Simulation summary

orthorhombic intermetallic Pd6AgGa2 (Fmmm, orthorhombic) / DFT-PBEsol / formation energy -0.4 eV/atom
monoclinic Sr3IrO6 (strontium iridium oxide) (C2/m, monoclinic) / MACE-MPA-0 (machine-learned potential) / formation energy -2.2 eV/atom